First-principles data

Q: What does DFT (r2SCAN) give for F at the coincidence interface of Cu(111) with N-terminated WC-type TaN(0001) (most stable interstitial site, one solute atom per 0.66 nm², matched at 4:3 surface cells, rotated by 30°, TaN strained by -0.6% and -0.6%) (remark: not checked against measurements; an idealized interface, with no sites tried inside the TaN)?
A: The E_seg relative to a substitutional site in bulk Cu (negative if bound) is 0.74 eV.

Q: What does DFT (r2SCAN) give for W at the Cu/TiN coincidence phase boundary with (111) planes facing each other and N-terminated TiN (solute on the most open Cu site, one per 0.66 nm², 4:3 cell match, 30° rotation, TiN strain -2.4% and -2.4%) (remark: not checked against measurements; an idealized interface, with no sites tried inside the TiN; the two sides sheared, so it depends on the coverage)?
A: The E_seg relative to a substitutional site in bulk Cu (negative if bound) is -0.02 eV.

Q: What does DFT (r2SCAN) give for S at the coincidence boundary between Cu (111) and W (110) (A = 1.11 nm² per solute, coincidence lattice of 10:8 surface meshes, azimuthal rotation 5.3°, W strained by -0.3% and -2.3%) (remark: not checked against measurements; an idealized interface, with no sites tried inside the W)?
A: The solute binding energy at the most stable site relative to a substitutional site in bulk Cu, negative if bound is -0.58 eV.

Q: What does DFT (r2SCAN) give for Y solute at the Σ5(310)[001] STGB in fcc Cu (Cu substitutional site, 2.1 Å off the boundary plane, 1 solute/0.81 nm²) (remark: this method missed its lab check)?
A: The E_seg relative to a substitutional site in bulk Cu (negative if bound) is -0.81 eV.